DFT results

Q: What does r²SCAN give for Mg2ScPaN4 [#10]?
A: The volume is 12.3 Å^3/atom.

Q: What does r²SCAN give for Nb5Pd [Cmmm]?
A: The volume is 17.4 Å^3/atom.

Q: What does r²SCAN give for NiAl2 [#139]?
A: The volume is 14.9 Å^3/atom.

Q: What does r²SCAN+U give for CuNiP2O7 [#2]?
A: The volume is 10.6 Å^3/atom.